α-AlF3(01-12) carrying one AlF3 adspecies, added Al atom (originally bonded to 5 F) carrying 1 PMe3, 1.92 nm² supercell by r²SCAN+rVV10 (remark: a state may be metastable) → Bader partial charge on the aluminum atom 2.58 e, total Bader charge of the ligands 0.14 e, displacement of the Al atom away from the surface 0.37 Å, d_min(Al–surface) 1.82 Å, number of remaining Al–surface bonds 3
fluorinated α-Al2O3(0001), with 15.3 F per nm², top Al atom (originally bonded to 3 O and 3 F) carrying 2 Br (the surface has 2 F fewer), 1.37 nm² cell by r²SCAN+rVV10 (remark: a state may be metastable) → Bader partial charge on the aluminum atom 2.55 e, total Bader charge of the ligands -1.52 e, displacement of the Al atom away from the surface 0.11 Å, d_min(Al–surface) 1.77 Å, number of remaining Al–surface bonds 4